DFT results

Crystal  Case  Functional  Remark  a<sub>iso</sub> (57Fe, atom with the most spin, q = +2) [MHz]
Fe on Ga's site near the interface of amorphous Al2O3 on amorphous InGa3Zn2O8  0.4 Å into the amorphous InGa3Zn2O8 from interface 1, at a site bonded to 4 O  HSE06 hybrid DFT  one site in one model; this method missed its lab check  -19.7